Computed values

Crystal, Symmetry, System, Method, Remark, Strain energy [meV/atom]
Ge₂NbSi₆Ti₂Zr, C222, +0.8% (010) biaxial strain, PW91, doubtful: it includes the strain energy of another functional's geometry, -4.579